Simulation summary

Within DFT (r2SCAN), a Ga atom (bonded to 4 O at 1.82 to 1.88 Å) (the lower in coupling of 2 such) in underdense amorphous InGaZnO₄ of density 5.24 g/cm³ (defect-free, melt-quenched sample 5) (remark: such values missed their lab check; a learned potential made the glass) is found to have a gallium-71 quadrupolar coupling C_Q of 12.0 MHz and an EFG tensor asymmetry of 0.23.